First-principles data

| Compound | Space group | Case | Method | Substitution energy [eV] |
|---|---|---|---|---|
| ZrPdAl5 | P4/mmm | Zn substituting for Al (11-fold site), 1 in 20 | DFT (r2SCAN) | 0.0 |